Relaxed structures from a DFT study of F on C's site at the Si core of the basal 90° Shockley partial in SiC (P63mc)

They can include metastable forms and reference structures, such as a clean host or a free molecule. Learned potentials proposed many of the starting structures, and made any amorphous part.

The defect in the dipole's cell (C447FSi448, charge +2, net moment 1 μB), relaxed in r2SCAN:
896
Lattice="19.5304 -20.1947 -1.4829 17.7455 20.1947 1.5496 0 0 12.3107" pbc="T T T"
C 7.011 -2.979 -0.083
Si 5.334 -2.253 -0.101
C 19.111 -17.965 -0.024
Si 20.913 -17.341 -0.028
C 15.701 -15.403 -0.002
C 20.988 -15.449 -0.006
Si 17.478 -14.786 0
Si 22.782 -14.826 -0.001
C 17.503 -12.9 0.017
C 22.816 -12.921 0.023
Si 15.739 -12.27 0.019
Si 21.044 -12.285 0.022
Si 26.389 -12.319 0.045
C 10.428 -10.416 0.025
C 15.735 -10.394 0.035
C 21.051 -10.39 0.039
Si 13.962 -9.775 0.035
Si 19.271 -9.758 0.041
Si 24.615 -9.755 0.047
C 8.647 -7.952 0.005
Si 10.419 -7.355 0.038
C 31.807 -5.309 0.036
Si 6.935 -4.852 -0.032
Si 28.148 -4.64 0.008
C 33.714 -2.799 0.014
C 28.138 -2.617 -0.007
Si 31.949 -2.142 -0.006
C 26.397 -10.398 0.05
C 13.939 -7.899 0.052
C 19.247 -7.863 0.058
C 24.609 -7.835 0.06
C 29.97 -7.823 0.052
Si 15.693 -7.256 0.06
Si 21.017 -7.232 0.062
Si 26.388 -7.197 0.058
C 10.411 -5.507 0.061
C 15.642 -5.374 0.082
C 20.963 -5.34 0.08
C 26.366 -5.269 0.068
Si 12.137 -4.817 0.083
Si 17.388 -4.726 0.085
Si 22.727 -4.697 0.083
C 12.082 -2.933 0.13
C 17.275 -2.834 0.106
C 22.613 -2.802 0.105
Si 15.478 -2.218 0.119
Si 20.781 -2.187 0.104
Si 26.174 -2.081 0.097
C 15.254 -0.333 0.146
C 20.569 -0.304 0.121
Si 18.761 0.324 0.117
Si 10.319 -2.407 0.156
C 25.807 -0.23 0.208
Si 13.425 0.279 0.195
Si 24.014 0.369 0.156
C 9.896 -0.574 0.452
C 8.309 -0.559 1.102
C 4.437 -2.876 1.45
Si 7.89 -2.391 1.442
C 2.933 -0.317 1.418
Si 4.764 0.293 1.368
C 4.941 2.184 1.433
Si 6.782 2.767 1.439
Si 18.268 -17.321 1.521
C 23.66 -15.471 1.534
C 18.336 -15.434 1.535
Si 14.842 -14.762 1.542
Si 20.12 -14.807 1.538
Si 7.766 -7.349 1.538
C 7.778 -5.495 1.521
Si 2.716 -2.213 1.455
Si 34.674 -2.182 1.539
C 34.89 -0.285 1.51
Si 36.703 0.339 1.512
Si 31.658 0.509 1.527
C 31.62 2.327 1.529
Si 33.405 2.925 1.532
Si 28.17 3.016 1.528
C 6.822 4.676 1.495
C 28.185 4.857 1.547
Si 29.95 5.455 1.548
Si 10.429 10.43 1.544
C 15.798 12.312 1.534
C 21.099 12.284 1.535
Si 17.586 12.931 1.53
Si 22.871 12.887 1.535
Si 12.242 12.967 1.533
C 17.643 14.826 1.511
C 22.908 14.763 1.512
Si 14.101 15.489 1.512
Si 19.437 15.452 1.504
C 19.553 17.35 1.474
Si 17.814 17.997 1.479
C 14.858 -12.888 1.556
C 20.154 -12.91 1.558
C 25.489 -12.946 1.577
Si 13.092 -12.265 1.556
Si 18.387 -12.276 1.56
Si 23.713 -12.298 1.568
C 13.087 -10.404 1.57
C 18.388 -10.391 1.577
C 23.723 -10.391 1.582
Si 11.312 -9.803 1.567
Si 16.613 -9.761 1.578
Si 21.939 -9.757 1.582
Si 27.289 -9.758 1.593
C 11.3 -7.944 1.577
C 16.586 -7.874 1.596
C 21.924 -7.852 1.598
C 27.291 -7.821 1.598
Si 13.052 -7.295 1.592
Si 18.348 -7.242 1.6
Si 23.699 -7.217 1.602
Si 29.075 -7.196 1.591
C 13.017 -5.423 1.618
C 18.291 -5.355 1.62
C 23.659 -5.314 1.617
C 29.081 -5.219 1.582
Si 9.541 -4.917 1.602
Si 14.749 -4.751 1.626
Si 20.047 -4.714 1.623
Si 25.43 -4.657 1.619
Si 30.934 -4.686 1.574
C 19.93 -2.821 1.642
C 25.343 -2.753 1.645
C 30.953 -2.717 1.554
Si 29.089 -2.508 1.555
Si 18.119 -2.201 1.646
Si 23.466 -2.16 1.648
C 10.51 2.085 1.648
C 15.937 2.203 1.644
C 21.247 2.229 1.632
C 26.461 2.351 1.61
Si 12.304 2.768 1.645
Si 17.697 2.838 1.632
Si 22.981 2.879 1.628
C 12.237 4.673 1.602
C 17.614 4.727 1.605
C 22.921 4.76 1.6
Si 8.629 5.284 1.561
Si 14.02 5.331 1.6
Si 19.376 5.366 1.599
Si 24.66 5.433 1.59
C 8.636 7.219 1.555
C 13.991 7.241 1.577
C 19.338 7.259 1.578
C 24.643 7.299 1.575
C 29.955 7.319 1.565
Si 12.204 7.861 1.569
Si 17.557 7.88 1.575
Si 22.867 7.896 1.575
Si 28.18 7.925 1.565
C 12.206 9.78 1.551
C 17.549 9.772 1.556
C 22.856 9.766 1.56
Si 15.777 10.407 1.552
Si 21.088 10.397 1.555
Si 26.396 10.382 1.565
C 9.557 -3.087 1.666
C 14.649 -2.859 1.656
Si 12.865 -2.259 1.678
C 17.917 -0.316 1.659
C 23.212 -0.284 1.688
F 29.982 0.055 1.669
Si 16.102 0.31 1.676
Si 21.407 0.339 1.662
Si 26.693 0.492 1.733
C 12.576 -0.377 1.76
Si 10.705 0.185 1.891
Si 7.495 0.206 2.748
C 5.62 -0.36 2.879
Si 6.934 -4.852 3.046
C 7.011 -2.979 2.994
Si 5.334 -2.254 2.977
C 32.301 -0.251 3.039
Si 2.083 0.323 2.967
Si 28.788 0.597 3.047
C 7.687 2.105 2.969
C 2.246 2.214 2.989
Si 4.063 2.827 2.98
Si 5.933 5.33 3.035
C 20.288 14.808 3.047
Si 22.071 15.422 3.043
Si 16.783 15.465 3.046
C 16.892 17.366 3.023
C 19.113 -17.967 3.057
Si 20.913 -17.342 3.051
C 15.696 -15.418 3.075
C 20.988 -15.449 3.073
Si 17.472 -14.793 3.078
Si 22.782 -14.826 3.077
C 17.501 -12.904 3.095
C 22.816 -12.921 3.102
Si 15.739 -12.269 3.098
Si 21.044 -12.285 3.101
Si 26.389 -12.32 3.123
C 10.428 -10.415 3.102
C 15.735 -10.394 3.113
C 21.051 -10.39 3.118
C 26.397 -10.398 3.129
Si 13.962 -9.775 3.113
Si 19.271 -9.758 3.119
Si 24.615 -9.755 3.125
C 8.646 -7.951 3.083
C 13.939 -7.899 3.129
C 19.247 -7.863 3.136
C 24.609 -7.836 3.138
C 29.971 -7.824 3.131
Si 10.418 -7.355 3.115
Si 15.693 -7.257 3.137
Si 21.017 -7.232 3.14
Si 26.388 -7.198 3.143
C 10.411 -5.507 3.139
C 31.812 -5.311 3.112
C 33.73 -2.808 3.08
C 28.142 -2.646 3.131
Si 31.976 -2.142 3.091
Si 34.102 0.362 3.066
C 34.224 2.251 3.069
C 29.028 2.403 3.064
Si 9.546 2.691 3.139
Si 25.578 2.957 3.149
Si 30.791 2.97 3.086
C 9.529 4.626 3.118
C 14.935 4.711 3.144
C 20.275 4.738 3.141
C 25.552 4.819 3.121
C 30.818 4.826 3.087
Si 11.321 5.294 3.132
Si 16.708 5.354 3.139
Si 22.027 5.383 3.135
Si 27.3 5.469 3.092
C 11.311 7.221 3.11
C 16.67 7.253 3.117
C 21.995 7.267 3.116
C 27.296 7.324 3.101
Si 9.531 7.86 3.094
Si 14.884 7.872 3.113
Si 20.218 7.884 3.114
Si 25.519 7.915 3.109
C 9.536 9.788 3.083
C 14.881 9.774 3.093
C 20.207 9.768 3.096
C 25.511 9.773 3.104
Si 13.106 10.413 3.088
Si 18.438 10.404 3.092
Si 23.737 10.387 3.097
C 13.125 12.331 3.073
C 18.457 12.3 3.072
C 23.738 12.259 3.079
Si 14.922 12.943 3.069
Si 20.235 12.918 3.07
C 14.974 14.845 3.051
C 15.641 -5.374 3.16
C 20.964 -5.34 3.157
C 26.367 -5.271 3.154
Si 12.137 -4.817 3.161
Si 17.387 -4.727 3.163
Si 22.728 -4.697 3.163
Si 28.151 -4.647 3.157
C 12.082 -2.933 3.208
C 17.274 -2.835 3.184
C 22.616 -2.802 3.185
Si 10.319 -2.407 3.233
Si 15.477 -2.218 3.197
Si 20.783 -2.188 3.182
Si 26.192 -2.087 3.189
C 15.252 -0.333 3.223
C 20.576 -0.305 3.198
Si 18.764 0.324 3.195
Si 24.06 0.371 3.219
C 13.244 2.171 3.196
C 18.604 2.216 3.173
C 23.876 2.256 3.164
Si 15.017 2.818 3.178
Si 20.353 2.853 3.166
C 25.89 -0.222 3.275
Si 13.425 0.279 3.272
C 9.896 -0.574 3.53
C 8.309 -0.559 4.179
C 29.702 -0.215 4.437
Si 4.764 0.293 4.447
C 4.437 -2.876 4.528
Si 7.89 -2.391 4.52
Si 2.716 -2.213 4.533
C 2.933 -0.318 4.497
C 4.941 2.184 4.511
Si 6.782 2.767 4.517
C 18.012 19.894 4.534
Si 18.258 -17.327 4.598
C 23.66 -15.471 4.612
C 18.332 -15.438 4.613
Si 14.838 -14.769 4.617
Si 20.117 -14.809 4.615
C 14.857 -12.891 4.633
C 20.152 -12.911 4.636
Si 13.093 -12.265 4.635
Si 18.385 -12.279 4.638
Si 23.713 -12.298 4.646
C 13.087 -10.404 4.648
Si 11.312 -9.803 4.645
Si 7.765 -7.349 4.615
C 7.778 -5.495 4.599
C 31.008 -2.762 4.627
Si 34.679 -2.185 4.621
Si 29.229 -2.071 4.615
C 34.904 -0.291 4.603
Si 36.707 0.337 4.599
Si 31.469 0.4 4.562
C 31.604 2.281 4.603
Si 33.382 2.896 4.612
Si 28.161 3.044 4.625
C 6.822 4.676 4.573
C 28.182 4.877 4.625
Si 8.629 5.284 4.639
Si 29.951 5.464 4.63
C 8.636 7.219 4.633
C 24.645 7.297 4.649
C 29.955 7.325 4.643
Si 12.205 7.861 4.647
Si 28.179 7.926 4.643
C 12.206 9.779 4.629
C 17.549 9.772 4.634
C 22.856 9.765 4.638
Si 10.43 10.429 4.622
Si 15.777 10.406 4.629
Si 21.088 10.397 4.632
Si 26.396 10.383 4.642
C 15.798 12.312 4.611
C 21.099 12.283 4.612
Si 17.586 12.931 4.608
Si 22.871 12.888 4.613
Si 12.243 12.966 4.609
C 17.643 14.825 4.588
C 22.907 14.764 4.59
Si 14.108 15.484 4.589
Si 19.438 15.452 4.582
C 19.554 17.35 4.552
Si 17.816 17.997 4.556
C 25.489 -12.946 4.655
C 18.388 -10.392 4.654
C 23.724 -10.391 4.661
Si 16.612 -9.761 4.656
Si 21.94 -9.756 4.661
Si 27.289 -9.756 4.672
C 11.3 -7.944 4.655
C 16.586 -7.874 4.674
C 21.925 -7.851 4.676
C 27.293 -7.824 4.677
Si 13.051 -7.296 4.67
Si 18.348 -7.242 4.678
Si 23.7 -7.215 4.681
Si 29.078 -7.192 4.675
C 13.017 -5.424 4.696
C 18.291 -5.355 4.697
C 23.66 -5.313 4.696
C 29.095 -5.25 4.669
Si 9.541 -4.917 4.679
Si 14.749 -4.751 4.704
Si 20.047 -4.715 4.7
Si 25.432 -4.653 4.704
Si 30.93 -4.67 4.655
C 9.556 -3.087 4.744
C 14.649 -2.859 4.734
C 19.929 -2.822 4.718
C 25.347 -2.749 4.727
Si 18.118 -2.201 4.723
Si 23.477 -2.159 4.725
C 17.916 -0.316 4.734
Si 21.422 0.34 4.733
C 10.51 2.085 4.725
C 15.936 2.203 4.721
C 21.252 2.229 4.706
C 26.434 2.395 4.697
Si 12.303 2.768 4.723
Si 17.697 2.838 4.708
Si 22.987 2.877 4.701
C 12.237 4.673 4.68
C 17.613 4.727 4.682
C 22.923 4.758 4.675
Si 14.02 5.331 4.678
Si 19.376 5.367 4.676
Si 24.664 5.428 4.661
C 13.992 7.241 4.654
C 19.338 7.259 4.656
Si 17.557 7.88 4.653
Si 22.868 7.895 4.651
Si 12.865 -2.259 4.756
C 12.576 -0.377 4.838
C 23.243 -0.279 4.755
Si 16.102 0.31 4.752
Si 26.641 0.551 4.879
Si 10.704 0.185 4.969
Si 7.494 0.206 5.826
Si 28.856 0.55 5.911
C 5.62 -0.36 5.957
Si 2.083 0.322 6.047
C 7.687 2.105 6.047
C 19.108 -17.968 6.134
Si 20.909 -17.343 6.128
Si 6.934 -4.852 6.123
C 7.011 -2.979 6.072
Si 5.334 -2.254 6.055
C 32.259 -0.263 6.103
Si 34.058 0.355 6.134
C 2.246 2.214 6.068
C 34.215 2.242 6.146
C 29.012 2.393 6.129
Si 4.062 2.826 6.059
Si 30.774 2.953 6.145
Si 5.933 5.33 6.113
C 18.456 12.3 6.15
Si 14.922 12.942 6.147
Si 20.235 12.918 6.147
C 14.975 14.843 6.13
C 20.288 14.808 6.125
Si 22.071 15.422 6.121
Si 16.783 15.464 6.124
C 16.896 17.363 6.1
C 20.986 -15.45 6.15
C 15.691 -15.423 6.151
Si 17.468 -14.797 6.155
Si 22.78 -14.827 6.155
C 17.5 -12.906 6.173
C 22.815 -12.922 6.179
Si 15.738 -12.271 6.175
Si 21.043 -12.286 6.178
Si 26.389 -12.319 6.201
C 10.428 -10.415 6.18
C 15.735 -10.395 6.191
C 21.051 -10.391 6.195
C 26.398 -10.398 6.207
Si 13.962 -9.775 6.191
Si 19.271 -9.759 6.197
Si 24.617 -9.752 6.203
C 8.646 -7.952 6.16
C 13.939 -7.899 6.207
C 19.248 -7.863 6.214
C 24.613 -7.832 6.216
C 29.973 -7.829 6.211
Si 10.418 -7.355 6.193
Si 15.693 -7.257 6.215
Si 21.017 -7.232 6.218
Si 26.394 -7.186 6.218
C 10.411 -5.508 6.217
C 15.641 -5.374 6.238
C 20.964 -5.34 6.235
C 26.381 -5.259 6.228
C 31.812 -5.318 6.192
Si 12.137 -4.818 6.239
Si 17.387 -4.727 6.24
Si 22.728 -4.696 6.239
Si 28.174 -4.587 6.201
C 33.74 -2.811 6.162
C 28.175 -2.605 6.163
Si 31.981 -2.151 6.161
C 18.604 2.216 6.248
C 23.867 2.26 6.247
Si 9.546 2.691 6.217
Si 20.352 2.853 6.24
Si 25.564 2.975 6.235
C 9.529 4.626 6.196
C 14.935 4.711 6.222
C 20.275 4.738 6.217
C 25.546 4.832 6.204
C 30.814 4.819 6.161
Si 11.321 5.294 6.209
Si 16.708 5.354 6.216
Si 22.027 5.383 6.21
Si 27.297 5.474 6.174
C 11.311 7.22 6.187
C 16.671 7.253 6.195
C 21.996 7.267 6.193
C 27.295 7.329 6.18
Si 9.531 7.86 6.172
Si 14.885 7.872 6.19
Si 20.218 7.884 6.191
Si 25.517 7.916 6.186
C 9.536 9.788 6.161
C 14.881 9.774 6.171
C 20.207 9.768 6.174
C 25.51 9.773 6.181
Si 13.105 10.413 6.166
Si 18.438 10.404 6.169
Si 23.736 10.387 6.174
C 13.125 12.331 6.15
C 23.738 12.259 6.157
C 12.082 -2.933 6.285
C 17.274 -2.835 6.261
C 22.615 -2.801 6.258
Si 10.319 -2.407 6.311
Si 15.477 -2.218 6.274
Si 20.784 -2.187 6.257
Si 26.224 -2.077 6.265
C 15.253 -0.333 6.301
C 20.575 -0.304 6.266
Si 13.425 0.279 6.35
Si 18.764 0.324 6.267
Si 24.051 0.374 6.311
C 13.245 2.171 6.274
Si 15.017 2.818 6.256
C 25.87 -0.216 6.394
C 9.896 -0.574 6.608
C 8.309 -0.559 7.257
C 29.618 -0.197 7.492
Si 4.764 0.293 7.525
C 4.436 -2.876 7.606
Si 7.89 -2.392 7.598
Si 2.715 -2.213 7.612
C 2.933 -0.318 7.576
Si 31.414 0.392 7.617
C 4.941 2.184 7.589
Si 6.782 2.766 7.595
C 19.555 17.349 7.63
Si 17.816 17.996 7.636
C 18.014 19.892 7.618
Si 18.252 -17.328 7.673
C 23.659 -15.471 7.689
C 18.33 -15.439 7.69
Si 14.835 -14.771 7.692
Si 20.115 -14.81 7.692
C 14.857 -12.893 7.71
C 20.151 -12.912 7.713
C 25.489 -12.946 7.733
Si 13.092 -12.268 7.712
Si 18.384 -12.28 7.715
Si 23.713 -12.297 7.723
C 13.087 -10.405 7.726
C 18.387 -10.393 7.732
C 23.724 -10.39 7.738
Si 11.312 -9.804 7.723
Si 16.612 -9.762 7.733
Si 21.94 -9.756 7.738
Si 27.29 -9.754 7.748
C 11.3 -7.945 7.733
Si 7.766 -7.349 7.693
Si 13.051 -7.296 7.748
Si 29.076 -7.18 7.746
C 7.778 -5.495 7.677
C 29.09 -5.237 7.736
Si 30.923 -4.664 7.727
C 30.998 -2.758 7.702
Si 34.676 -2.185 7.697
Si 29.208 -2.056 7.672
C 34.884 -0.29 7.675
Si 36.693 0.336 7.674
C 31.588 2.276 7.674
Si 33.367 2.889 7.684
Si 28.161 3.024 7.687
C 6.822 4.676 7.651
C 28.179 4.867 7.701
Si 8.629 5.284 7.716
Si 24.657 5.44 7.739
Si 29.948 5.457 7.704
C 8.637 7.219 7.71
C 13.992 7.24 7.732
C 19.339 7.259 7.733
C 24.641 7.305 7.727
C 29.954 7.321 7.72
Si 12.205 7.861 7.724
Si 17.558 7.88 7.73
Si 22.866 7.897 7.729
Si 28.179 7.926 7.721
C 12.207 9.778 7.707
C 17.55 9.772 7.712
C 22.855 9.767 7.715
Si 10.43 10.43 7.701
Si 15.777 10.406 7.707
Si 21.087 10.398 7.71
Si 26.395 10.382 7.72
C 15.798 12.311 7.689
C 21.098 12.284 7.69
Si 17.586 12.931 7.686
Si 22.871 12.888 7.691
Si 12.243 12.968 7.689
C 17.643 14.825 7.666
C 22.907 14.764 7.668
Si 14.104 15.482 7.668
Si 19.437 15.452 7.66
C 16.586 -7.874 7.751
C 21.925 -7.851 7.753
C 27.294 -7.821 7.753
Si 18.348 -7.242 7.755
Si 23.701 -7.213 7.757
C 13.017 -5.424 7.774
C 18.291 -5.355 7.775
C 23.661 -5.311 7.772
Si 9.541 -4.917 7.757
Si 14.749 -4.751 7.781
Si 20.047 -4.714 7.777
Si 25.436 -4.651 7.772
C 9.556 -3.087 7.821
C 14.649 -2.859 7.811
C 19.93 -2.821 7.794
C 25.347 -2.748 7.795
Si 12.865 -2.259 7.834
Si 18.119 -2.2 7.799
Si 23.473 -2.158 7.798
C 17.918 -0.315 7.81
C 23.206 -0.281 7.826
Si 16.102 0.31 7.829
Si 21.404 0.34 7.806
C 10.511 2.085 7.803
C 15.937 2.203 7.798
C 21.243 2.23 7.783
C 26.426 2.391 7.776
Si 12.304 2.768 7.8
Si 17.698 2.838 7.785
Si 22.975 2.881 7.777
C 12.237 4.673 7.757
C 17.614 4.727 7.759
C 22.919 4.762 7.752
Si 14.021 5.331 7.755
Si 19.377 5.366 7.753
C 12.576 -0.377 7.916
Si 10.705 0.185 8.046
Si 26.605 0.548 7.995
Si 7.495 0.206 8.904
C 5.621 -0.36 9.035
Si 28.804 0.547 8.987
C 7.011 -2.98 9.15
Si 5.334 -2.254 9.132
Si 2.079 0.322 9.124
C 7.687 2.105 9.124
C 2.244 2.213 9.145
Si 4.061 2.826 9.136
C 19.106 -17.968 9.209
Si 20.909 -17.343 9.204
C 20.986 -15.45 9.227
C 15.69 -15.422 9.229
Si 17.468 -14.796 9.232
Si 22.78 -14.827 9.232
C 8.647 -7.952 9.238
Si 6.934 -4.852 9.201
C 33.731 -2.809 9.24
C 28.161 -2.6 9.245
Si 31.969 -2.15 9.226
C 32.225 -0.26 9.179
Si 34.035 0.356 9.201
C 34.207 2.241 9.22
C 29.006 2.39 9.208
Si 30.766 2.949 9.214
C 30.812 4.816 9.239
Si 5.933 5.33 9.191
Si 27.295 5.472 9.246
Si 9.531 7.86 9.25
C 9.536 9.787 9.239
C 14.882 9.774 9.249
Si 13.106 10.413 9.244
Si 18.438 10.404 9.247
C 13.126 12.329 9.23
C 18.456 12.301 9.228
C 23.738 12.259 9.234
Si 14.921 12.943 9.226
Si 20.234 12.918 9.225
C 14.974 14.842 9.209
C 20.288 14.808 9.204
Si 22.071 15.422 9.199
Si 16.781 15.465 9.202
C 16.895 17.364 9.18
C 17.499 -12.906 9.251
C 22.815 -12.922 9.256
Si 15.737 -12.272 9.252
Si 21.043 -12.285 9.255
Si 26.389 -12.319 9.278
C 10.428 -10.416 9.258
C 15.735 -10.395 9.268
C 21.051 -10.391 9.272
C 26.398 -10.398 9.283
Si 13.962 -9.776 9.268
Si 19.271 -9.758 9.274
Si 24.617 -9.752 9.28
C 13.939 -7.9 9.285
C 19.248 -7.863 9.291
C 24.612 -7.832 9.293
C 29.972 -7.828 9.285
Si 10.418 -7.355 9.271
Si 15.693 -7.256 9.293
Si 21.017 -7.232 9.294
Si 26.393 -7.186 9.293
C 10.411 -5.508 9.295
C 15.642 -5.374 9.315
C 20.963 -5.339 9.312
C 26.377 -5.259 9.303
C 31.809 -5.316 9.269
Si 12.137 -4.818 9.316
Si 17.388 -4.726 9.318
Si 22.728 -4.695 9.314
Si 28.168 -4.583 9.265
C 17.275 -2.834 9.338
C 22.614 -2.8 9.334
Si 20.782 -2.186 9.334
Si 26.201 -2.081 9.337
C 20.57 -0.303 9.347
Si 18.762 0.324 9.347
C 18.602 2.216 9.328
C 23.852 2.262 9.32
Si 9.546 2.691 9.294
Si 15.018 2.818 9.333
Si 20.35 2.853 9.32
Si 25.544 2.99 9.3
C 9.529 4.626 9.273
C 14.935 4.711 9.3
C 20.275 4.738 9.296
C 25.54 4.842 9.278
Si 11.321 5.295 9.287
Si 16.709 5.354 9.294
Si 22.027 5.384 9.29
C 11.311 7.22 9.265
C 16.671 7.253 9.272
C 21.996 7.268 9.272
C 27.295 7.327 9.258
Si 14.885 7.872 9.268
Si 20.218 7.885 9.269
Si 25.517 7.915 9.266
C 20.206 9.768 9.252
C 25.51 9.773 9.26
Si 23.736 10.387 9.252
C 12.082 -2.933 9.363
Si 10.319 -2.407 9.389
Si 15.478 -2.218 9.352
C 15.254 -0.333 9.378
C 25.776 -0.23 9.447
Si 13.426 0.279 9.427
Si 23.998 0.371 9.377
C 13.245 2.171 9.351
C 9.896 -0.574 9.685
C 8.309 -0.559 10.335
C 29.622 -0.211 10.588
Si 4.764 0.293 10.602
Si 18.261 -17.324 10.75
C 4.437 -2.876 10.683
Si 7.89 -2.391 10.675
Si 2.716 -2.213 10.689
Si 29.207 -2.064 10.741
C 2.933 -0.318 10.652
C 34.867 -0.289 10.747
Si 36.689 0.338 10.748
Si 31.401 0.402 10.7
C 4.941 2.184 10.666
C 31.589 2.276 10.749
Si 6.782 2.767 10.672
Si 28.144 3.033 10.747
C 6.822 4.676 10.728
C 17.642 14.826 10.745
C 22.907 14.763 10.746
Si 14.1 15.484 10.744
Si 19.437 15.452 10.738
C 19.552 17.35 10.709
Si 17.812 17.996 10.714
C 18.006 19.892 10.693
C 23.659 -15.471 10.766
C 18.333 -15.436 10.768
Si 14.836 -14.77 10.769
Si 20.118 -14.808 10.769
C 14.856 -12.893 10.788
C 20.153 -12.911 10.79
C 25.489 -12.946 10.81
Si 13.091 -12.267 10.789
Si 18.386 -12.277 10.791
Si 23.713 -12.297 10.8
C 13.087 -10.405 10.803
C 18.388 -10.391 10.809
C 23.723 -10.391 10.815
Si 11.312 -9.804 10.8
Si 16.613 -9.761 10.81
Si 21.94 -9.756 10.815
Si 27.289 -9.756 10.825
C 11.3 -7.945 10.81
C 16.586 -7.874 10.828
C 21.924 -7.852 10.831
C 27.292 -7.823 10.83
Si 7.766 -7.349 10.771
Si 13.052 -7.295 10.825
Si 18.348 -7.241 10.833
Si 23.699 -7.216 10.833
Si 29.076 -7.188 10.818
C 7.778 -5.495 10.754
C 23.657 -5.314 10.849
C 29.089 -5.243 10.805
Si 9.541 -4.917 10.835
Si 25.428 -4.655 10.843
Si 30.923 -4.665 10.8
C 30.991 -2.757 10.781
Si 34.665 -2.184 10.773
C 26.397 2.418 10.838
Si 33.369 2.891 10.757
C 12.237 4.673 10.835
C 17.614 4.727 10.837
C 22.92 4.761 10.833
C 28.177 4.869 10.781
Si 8.629 5.284 10.794
Si 14.021 5.331 10.833
Si 19.377 5.366 10.832
Si 24.66 5.433 10.823
Si 29.949 5.455 10.78
C 8.636 7.219 10.788
C 13.992 7.24 10.81
C 19.339 7.259 10.811
C 24.643 7.3 10.809
C 29.954 7.319 10.798
Si 12.205 7.861 10.802
Si 17.558 7.88 10.808
Si 22.867 7.896 10.808
Si 28.179 7.924 10.799
C 12.206 9.779 10.785
C 17.549 9.772 10.79
C 22.856 9.766 10.794
Si 10.43 10.431 10.776
Si 15.776 10.407 10.785
Si 21.088 10.397 10.788
Si 26.396 10.382 10.798
C 15.798 12.312 10.768
C 21.099 12.284 10.768
Si 17.585 12.931 10.764
Si 22.871 12.887 10.768
Si 12.241 12.97 10.765
C 13.017 -5.423 10.851
C 18.291 -5.354 10.853
Si 14.749 -4.751 10.859
Si 20.047 -4.714 10.855
C 9.557 -3.087 10.899
C 14.65 -2.858 10.889
C 19.93 -2.82 10.873
C 25.335 -2.755 10.871
Si 12.865 -2.259 10.911
Si 18.119 -2.2 10.878
Si 23.464 -2.157 10.876
C 17.917 -0.315 10.89
C 23.196 -0.279 10.916
Si 16.102 0.31 10.908
Si 21.398 0.34 10.892
C 10.511 2.085 10.881
C 15.937 2.203 10.877
C 21.243 2.23 10.865
Si 12.304 2.768 10.878
Si 17.697 2.838 10.864
Si 22.977 2.88 10.86
C 12.577 -0.377 10.993
Si 26.493 0.563 10.978
Si 10.705 0.185 11.124
Si 28.598 0.618 11.847
Si 7.495 0.206 11.981
C 5.621 -0.36 12.112
Si 2.081 0.323 12.198
C 7.687 2.105 12.202
C 2.245 2.214 12.221
Si 4.062 2.826 12.213
C 32.196 -0.246 12.278
Si 34.059 0.365 12.281
C 34.211 2.25 12.299
C 29.01 2.37 12.281
Si 30.773 2.944 12.281
C 30.811 4.809 12.317
Si 5.933 5.331 12.268
Si 27.298 5.468 12.331
C 11.311 7.221 12.343
C 21.995 7.267 12.35
C 27.295 7.324 12.337
Si 9.531 7.86 12.327
Si 14.884 7.872 12.346
Si 20.218 7.884 12.347
Si 25.518 7.914 12.345
C 9.536 9.788 12.316
C 14.881 9.774 12.327
C 20.207 9.768 12.33
C 25.511 9.772 12.338
Si 13.105 10.414 12.321
Si 18.438 10.404 12.325
Si 23.737 10.387 12.33
C 13.124 12.333 12.307
C 18.456 12.301 12.305
C 23.738 12.259 12.312
Si 14.921 12.944 12.304
Si 20.235 12.918 12.303
C 14.971 14.846 12.288
C 20.288 14.808 12.281
Si 22.071 15.422 12.276
Si 16.78 15.466 12.28
C 16.887 17.367 12.26
C 13.245 2.171 12.429
C 18.602 2.216 12.407
C 23.863 2.258 12.406
Si 9.546 2.691 12.372
Si 15.018 2.818 12.411
Si 20.351 2.853 12.4
Si 25.562 2.971 12.393
C 9.529 4.626 12.351
C 14.935 4.711 12.378
C 20.274 4.738 12.375
C 25.547 4.828 12.367
Si 11.321 5.294 12.364
Si 16.708 5.354 12.372
Si 22.027 5.384 12.369
C 16.671 7.253 12.35
C 18.009 19.893 13.765
